First-principles data

Q: What does v2-sregTM give for the neutral aluminum vacancy (V_Al) (site 4 of 5) in Al₅As₄GaP₂ [P3m1] (48-atom cell) (remark: doubtful: the moment doesn't fit the electron count, so bands are partly filled on this k-mesh)?
A: The calculated max. energy gap near EF is 0.995 eV and the calculated occupied-unoccupied gap is 0.000 eV.